Task: estimate the optB86b-vdW result for a bilayer of GaSe-type In2SSe (Se-In-In-S from the bottom) on GaSe-type In2SSe (S-In-In-Se from the bottom) sliding from AbbA BccB to AbbA CaaC stacking (sites lettered from the bottom, anions in capitals) (remark: the same calculation in r2SCAN+rVV10 missed its lab check; sensitive to the choice of valence shells).
Answer: width of a shear domain wall (Frenkel-Kontorova model) 3.52 nm

Q: What does optB86b-vdW give for an antiparallel CdI2-type CaBr2 bilayer sliding from AbC AcB to AbC BaC stacking (anion positions in capital letters, lowest atomic plane first) (remark: the same calculation in r2SCAN+rVV10 missed its lab check; sensitive to the choice of valence shells)?
A: The width of a shear domain wall (Frenkel-Kontorova model) is 2.93 nm.

Task: estimate the rev-vdW-DF2 result for a bilayer of α-In2Se3-type In2S3 (fourfold side up) on α-In2Se3-type In2S3 (fourfold side down) sliding from AbBcA BaCcB to AbBcA CbAaC stacking (at -4% biaxial strain, sites lettered from the bottom, anions in capitals) (remark: the same calculation in r2SCAN+rVV10 missed its lab check; a layer's own planes slip at some shifts, so it may keep its form only by symmetry).
Answer: width of a shear domain wall (Frenkel-Kontorova model) 3.73 nm